According to B3LYP-D4/C-PCM, the third transition state in the aqueous oxidation of the Si-Sb bond of SiH2(OH)-SbH2 (a cluster model of antimony-doped silicon) by H2O2 with NH3 (3 further explicit waters, etchant at 1 mol/L, its parts already together, multistep oxidation; at this point: Sb-O forms, O-O breaks and H transfer) has a Si-Sb bond distance (bond to the leaving group) of 3.420 angstrom and a magnitude of the imaginary vibrational frequency of 132 cm^-1.